Simulation summary

Crystal, System, Method, Remark, Result
a free-standing (010) film of 4 cation layers cut from polar orthorhombic (Pca21) Hf0.5Zr0.5O2, "polar axis c, Hf and Zr in alternate planes, with 2 H2O taken up on each face per 27 Å² cell", LDA on r2SCAN+rVV10 geometries, the same calculation in r2SCAN+rVV10 missed its lab check, "γ_surf (mean of both faces, relative to the crystal and free H2O at 0 K) -0.48 J m⁻²"
free-standing (111) slab of polar orthorhombic (Pca21) ZrO₂ with 6 cation layers, "polar axis [001], adsorbed species: OH⁻ (positive face) and H⁺ (negative face), 1 each per 46 Å²", PBEsol on r2SCAN+rVV10 geometries, not checked against measurements, "γ_surf (mean of both faces, relative to the crystal and free H2O at 0 K) 0.93 J m⁻²; E_form from bulk monoclinic P21/c and free molecular H₂O at 0 K 273.9 meV per cation; relative energy of the parent bulk polymorph, referenced to bulk monoclinic P21/c 52.3 meV per cation; adsorption energy ΔE_ads of H₂O on the bare slab, normalized per pair of surface charges added (negative if stabilizing) -2.216 eV"